Calculations on an O vacancy near the interface of Al2O3 on GaN(0001) (3.2 Å into the amorphous Al2O3 from interface 2, the N face, (000-1), of GaN against Al2O3, at a site bonded to 3 Al) with TASK (remark: one site in one model; the glass itself may hold the carrier; the same calculation in HSE06 missed its lab check) yield a transition level above valence band of GaN (+1/0) of 2.94 eV.